Computed values

1. Ru(chd)(CO)3 adsorbed on Ru(10-15) precovered with 5.9 O per nm², 1.69 nm² cell, chd: 1,3-cyclohexadiene: rev-vdW-DF2 (remark: a ligand is bound by another atom than usual; the layer rearranges into a higher form than its reference, and a lower one may exist; an adsorbed state may be short-lived; the search may have missed a lower arrangement of the layer) shortest bond between an Ru atom of the adsorbate and an Ru atom of the surface 2.85 Å, d(C_ads–Ru_surf), shortest 1.97 Å, d(O_ads–Ru_surf), shortest 2.14 Å, length of the longest Ru-C bond within the adsorbed species 2.54 Å, longest carbon-carbon bond length in the adsorbate 1.54 Å, r(Ru–O) within the adsorbate 2.34 Å